According to rev-vdW-DF2, Ni-substituted C54-TiSi2(131) (one Ti site, 4.6 Å below the Si/Ti-terminated surface) (lattice constants ordered a < b < c) has a Ni height above the topmost atoms of the clean surface of -4.63 Å, a Ni off-centering distance of 0.04 Å, a closest nickel–silicon contact distance of 2.48 Å, a q_Bader(Ni) of -0.21 e and a max. host atom displacement of 0.20 Å.
According to rev-vdW-DF2, a single nickel solute atom on a substitutional site 5.2 Å below the (111) surface of molybdenum has a Ni height above the topmost atoms of the clean surface of -5.26 Å, a Ni off-centering distance of 0.06 Å, a closest nickel–molybdenum contact distance of 2.58 Å, a q_Bader(Ni) of -0.43 e and a max. host atom displacement of 0.07 Å.